DFT results

Ag2Ga9In3 (space group Immm, #71) | DFT-r2SCAN | Re(ε) at 633 nm -40 | ε_2 at 633 nm 32
AuNa4Sn (space group Fmmm, #69) | DFT-r2SCAN | ε″ (interband, 0.5 eV) 45 | ε″ (interband, 0.75 eV) 21 | ε″ (interband, 1 eV) 12 | ε″ (interband, 1.25 eV) 11 | ε″ (interband, 1.5 eV) 11 | ε″ (interband, 2 eV) 11
Ca2Pt4Sb3Sn (space group P-4m2, #115) | DFT-r2SCAN | width of the hyperbolic region 0.00 eV | average interband dielectric loss factor ε″ over the 800–2500 nm band 25
LaPtAu11 (space group C2/m) | DFT-r2SCAN | principal EFG component V_zz at the La site -3.13 ×10²¹ V/m² | EFG asymmetry parameter η at the La site 0.67 | unsigned quadrupole coupling constant (QCC) of La 15.6 MHz | position of the highest-frequency peak in the lanthanum NQR spectrum 3.19 MHz